{"formula": "magnesium zinc oxide MgZnO2", "sg": "Ama2, no. 40", "case": "Al_Zn defect (site 1 of 2), 1 out of 8", "xc": "PET-OMAD-S (machine-learned potential)", "substitution energy [eV]": -2.56}
{"formula": "Mn6Ni16P7", "sg": "Fm-3m", "case": "Cl substituting for P (site 1 of 2), 1 in 7", "xc": "DFT (LDA)", "remark": "doubtful: it includes the strain energy of another functional's geometry", "substitution energy [eV]": 3.48}
{"formula": "cesium aluminum hydride CsAlH4", "sg": "Pnma, no. 62", "case": "Co_Al defect, 1 out of 4", "xc": "AM05", "remark": "doubtful: it includes the strain energy of another functional's geometry", "substitution energy [eV]": 0.07}
{"formula": "Be4TeO7", "sg": "F-43m, no. 216", "case": "Sb_Be defect, 1 out of 16", "xc": "DFT-r2SCAN", "remark": "doubtful: it includes the strain energy of another functional's geometry", "substitution energy [eV]": 9.79}
{"formula": "magnesium lead tin sulfide Mg2Pb3SnS6", "sg": "P3m1, no. 156", "case": "Cl_S defect (site 2 of 6), 1 out of 18", "xc": "SevenNet-0 (machine-learned potential)", "substitution energy [eV]": -0.72}
{"formula": "chromium silicide CrSi2", "sg": "I4/mmm, no. 139", "case": "vanadium at the chromium position, 1 out of 9", "xc": "vdW-DF", "remark": "doubtful: it includes the strain energy of another functional's geometry", "substitution energy [eV]": -0.20}
{"formula": "Sn2HfS5Se", "sg": "P3m1, no. 156", "case": "Sb_Se defect, 1 out of 4", "xc": "r²SCAN+rVV10", "remark": "doubtful: it includes the strain energy of another functional's geometry", "substitution energy [eV]": 1.90}
{"formula": "GeSi2", "sg": "P3m1, no. 156", "case": "As_Si defect (next to 3 Ge and 1 Si), 1 out of 16", "xc": "PET-OMat-S (machine-learned potential)", "substitution energy [eV]": 0.26}
{"formula": "MgRbBO3", "sg": "P6_3/mmc, no. 194", "case": "Ge_B defect, 1 out of 6", "xc": "DFT-r2SCAN", "substitution energy [eV]": 4.01}
{"formula": "ZrGe3Si2N8", "sg": "R-3m, no. 166", "case": "C_N defect (next to 1 Si), 1 out of 16", "xc": "DFT-PBEsol", "substitution energy [eV]": 3.45}
{"formula": "intermetallic NiCu2", "sg": "Fm-3m, no. 225", "case": "Co_Ni defect, 1 out of 8", "xc": "PET-OMat-S+D3(BJ) (machine-learned potential)", "substitution energy [eV]": 0.73}
{"formula": "cadmium zinc oxide CdZn5O6", "sg": "Pmm2, no. 25", "case": "Cu_Zn defect (site 1 of 3), 1 out of 10", "xc": "DFT-PBE", "substitution energy [eV]": 2.40}